r²SCAN+U gives TaCoBa2O6 (space group R3m) an average volume per atom of 13 Å³ per atom.
r2SCAN gives IrNi2HfB2 (space group P6_222) an average volume per atom of 11 Å³ per atom.